[DFT (r2SCAN)] ThSi2N4 (space group I-4): magnetic moment = 0.0 μB per atom
[rev-vdW-DF2] SnClF (tin(II) chloride fluoride) (space group Pnma): magnetic moment = 0.0 μB per atom